At the PBEsol (partly with r2SCAN force constants) + T-matrix and Boltzmann transport level, a C substitutional on Al in B3 aluminium arsenide (charge +1, no free-carrier scattering, 1e20 defects/cm³) (remark: the same calculation in r2SCAN missed its lab check on dopants that give free carriers; the defect's scattering is probably a little low) shows a κ_lat at 300 K with the defect modeled as a pure force-constant perturbation of 39.9 W/m·K.
According to transition-state theory on optB88-vdW//r2SCAN+rVV10, the reaction O-H* + GaCl3 → O-GaCl2* + HCl on amorphous SiO2 surface bearing 4.1 OH groups per nm² (1.45 nm² cell, gas at 10 Pa) (remark: not checked against measurements; one patch of a glass that a learned potential made; the reference surface relaxed to a lower form; the slab has a lower form) has an Arrhenius activation energy for desorption of the gaseous product at 250 °C of 0.30 eV and a 250 °C desorption rate constant of the gaseous product, as log10(k/s⁻¹) of 12.6.
According to r2SCAN+rVV10, cubic rocksalt (B1) Al0.83Sc0.17N with 12.5% gadolinium substitution on the cation sublattice (stress-free, one quasi-random Al34Sc8Gd6N48 cell) has an effective coordination number of N of 5.2 and a d_mean(N), bond length of 2.086 Å.
At the LAK on r2SCAN geometries level, an O vacancy holding one H (charge 0; as H on metal; the missing O was bonded to 1 Ga and 2 Zn; nearest metals Zn at 1.8 Å, Zn at 2.1 Å, Zn at 2.7 Å, Zn at 2.8 Å and Ga at 2.8 Å) in amorphous GaZnO_x (Ga/Zn = 1/5) (remark: not checked against measurements; a learned potential made the glass; the structure isn't a minimum in HSE06; this form is never the stable one in HSE06) shows an In, Ga and H hyperfine-induced ESR width (SD of the full spectrum about its centre) of 42.3 mT, an rms width of the whole ESR spectrum from In, Ga and H hyperfine coupling with the dominant nucleus omitted of 1.4 mT and an effective fraction of the ~150-atom cell over which the spin is delocalised (participation ratio) of 0.052.
At the PBEsol on r2SCAN geometries level, substitutional Cu on the Ti site in amorphous Ti42Si8N50 (mean over sites) (remark: not checked against measurements; a learned potential made the glass) shows a ΔE_sub, reference: bulk Cu, bulk Ti of 2.82 eV.
According to r²SCAN, the S-decorated bcc Mo Σ3(110) twist GB (substituting on the most open Mo site, one solute atom per 0.84 nm²) (remark: this method missed its lab check) has a segregation energy relative to a substitutional site in bulk Mo (negative = favorable segregation) of -0.22 eV.
At the HSE level, a Be substitutional on Al next to an Al vacancy defect in wurtzite aluminium nitride (net spin 1 μB at charge +1 and 0 μB at charge 0, in a metastable form at charge +1) (remark: the same atoms are lower as another defect; may be a broken-symmetry spin state; the spin is unsure) shows a transition level ε(+/0) measured from the VBM of 0.54 eV and a transition level ε(+/0) measured down from the CBM of 5.05 eV.
At the rev-vdW-DF2 level, the band of the antisymmetric Mo-F stretch of F bonded to Mo (4 modes per cell) at the reacting site before the step O-MoF5* + H2O → O-MoF4(OH)* + HF (earlier: MoF6 binds at O-H and loses F as HF) on hydroxylated α-Al2O3(0001) (15.3 bridging OH/nm²) (1.4 nm² cell) (remark: not checked against measurements; less sure, as it couples to atoms that were held) shows an IR intensity per cell with the field normal to the surface of 31 km/mol.
At the HSE06 on r2SCAN geometries level, an excess Ga atom in non-crystalline In2O3 (charge +3, Fermi level at mid-gap, mean over cells' lowest sites) (remark: not checked against measurements; a learned potential made the glass) shows a dissolution energy with respect to a free Ga atom of -7.96 eV.
At the CCSD(T)//ωB97X-D3(BJ) level, the gas-phase ion-pair formation e⁻ + HfCl3(OSiH3) → HfCl2(OSiH3)⁺ + Cl⁻ + e⁻ (remark: not checked against measurements) shows a thermochemical onset at 0 K of 9.03 eV.
According to HSE, a Na substitutional on Mo in 2H-moly disulfide [P6_3/mmc] has a highest stable charge state of 0.00 e.
At the r2SCAN + T-matrix and Boltzmann transport level, substitutional Hf in elemental silicon-I (neutral, Hf relaxed off the site) (remark: this method missed its lab check; rough, as it's largely extrapolated to long waves) shows a phononic thermal conductivity at 300 K with 1 × 10²¹ defects per cubic centimetre of 11.5 W/m·K.
At the r2SCAN-D4//ωB97X-D3(BJ) level, the gas-phase dissociative electron attachment e⁻ + GeEtCl → GeEt⁻ + Cl (remark: not checked against measurements) shows a thermochemical onset at 0 K of 3.17 eV.
According to r2SCAN with a full core hole, an O atom (neighbours In at 2.24 Å (which has 6 O), In at 2.28 Å (5 O), In at 2.32 Å (6 O), Zn at 2.32 Å (5 O), In at 2.38 Å (6 O)) in amorphous phase of In-Ga-Zn-O with 3:1:1 cation stoichiometry (defect-free, quenched sample 3, 1 eV broadening, energy scale calibrated to ZnO's measured peak) (remark: not checked against measurements; a learned potential made the glass) has an O K-edge σ_abs at peak 1 of 2 of 1.01 Mb and a cross section at the 2nd of 2 maxima in the O K-edge NEXAFS of 0.93 Mb.
According to GGA-PBEsol, a free-standing 0.64 nm diameter [111] nanowire of cubic cobalt monoaluminide [Pm-3m] (14 atoms per repeat, as Al7Co7) (remark: a lower magnetic state may have been missed) has a maximum atomic magnetic moment of 0.70 Bohr magnetons, a minimum local magnetic moment (negative if antiparallel to the largest) of -0.03 Bohr magnetons and a sum of local magnetic moments per 14-atom cell of 4.42 Bohr magnetons.
According to scalar-relativistic Hartree-Fock, the fluorine–rhodium neutral-atom pair in isolation (lowest electronic state found, classical scattering by the repulsive part of the potential, by centre-of-mass energy) (remark: not checked against measurements) has a cross section for momentum transfer at an energy of 100 eV of 2.82 Å², a cross section for momentum transfer at an energy of 300 eV of 1.67 Å², a cross section for momentum transfer at an energy of 1000 eV of 0.868 Å² and a cross section for momentum transfer at an energy of 3000 eV of 0.405 Å².
At the GGA-PBEsol level, Si-doped tetragonal ZrO2 (P42/nmc) with 6.25% of the cation sites substituted (clamped to the polar phase's (001) plane at 0% biaxial strain, in its own lowest orientation, one quasi-random Zr30Si2O64 cell) (remark: not checked against measurements; the tetragonal cell is distorted, and is tetragonal only on average) shows a theoretical electronic band gap (counting any defect levels) of 4.11 eV.
At the HSE level, F_Se defect in a free-standing 1T-SnSe2 monolayer (remark: such sites, shapes and spins missed their lab check) shows a total spin magnetisation (q = +1) of 0.0 Bohr magnetons, a shortest F–Sn bond length, charge state +1 of 2.24 Å, a Bader charge of the F atom in charge state +1 of -0.81 e, a total spin magnetisation (q = -1) of 0.0 Bohr magnetons, a shortest F–Sn bond length, charge state -1 of 2.25 Å and a Bader charge of the F atom in charge state -1 of -0.82 e.
According to r2SCAN-D4/SMD//B3LYP-D4, the aqueous cleavage of the B-N bond of B(OH)2-NHBH2 (a cluster model of boron nitride) by HF with H3O⁺ (3 further explicit waters, etchant at 1 mol/L, its parts already together, an alternative to the lowest path found, associative path) (remark: this method missed its lab check) has a Δ‡G at 25 °C (greatest increase from the reactants or any preceding local minimum) of 58.7 kJ mol⁻¹.
According to HSE06 ΔSCF on r2SCAN+rVV10 geometries, an O atom (in C8H10O2Ru; bonded to C; one of 2 alike) of the adsorbed product of the step Ru(dmbd)(CO)3 → Ru(dmbd)(CO)2* + CO (dmbd = 2,3-dimethylbutadiene) on β-Si3N4(0001) (6.0 NH2/nm², 6.0 NH/nm²) (coverage 0.67 per nm²) (remark: not checked against measurements; the product may have lower forms) has a core-level O 1s binding-energy shift (relative to O bonded to C in gaseous Ru(dmbd)(CO)3) of -2.62 eV.
At the ωB97M-V//ωB97X-D3(BJ) level, the gas-phase ligand exchange MoF5 + SiH2Cl2 → MoClF4 + SiH2ClF (remark: not checked against measurements) shows a Δ_rH(298 K) of -44.6 kJ mol⁻¹, a Gibbs free energy change for the reaction at 100 °C and 1 bar of -44.1 kJ mol⁻¹, a Gibbs free energy change for the reaction at 200 °C and 1 bar of -44.3 kJ mol⁻¹, a Gibbs free energy change for the reaction at 300 °C and 1 bar of -44.5 kJ mol⁻¹ and a Gibbs free energy change for the reaction at 400 °C and 1 bar of -44.8 kJ mol⁻¹.
At the RPBE//rev-vdW-DF2 level, CF3(ads) → CF2(ads) + F(ads) on the Rh(111) surface (remark: not checked against measurements) shows a ΔE of reaction with adsorbates at infinite separation of 0.11 eV.
At the r2SCAN-D4//ωB97X-D3(BJ) level, the gas-phase dissociative ionization e⁻ + AsH2(OEt) → AsH(OEt)⁺ + H + 2 e⁻ (remark: not checked against measurements) shows a thermochemical onset at 0 K of 10.74 eV.
At the PBEsol on r2SCAN+rVV10 geometries level, a shorted capacitor of polar (Pca21) Hf0.5Zr0.5O2 (001) between W(110) electrodes (8 cation planes thick, ordered alloy, bcc W strained to fit the film, abrupt single-domain model, polarization counted from cubic fluorite, with 1/2 N added for each outermost cation at its top interface) (remark: not checked against measurements) shows a difference in electron barrier height averaged over both contacts (upward minus downward polarisation) of -0.11 eV and an up-polarity energy with respect to down polarity of -0.01 J m⁻².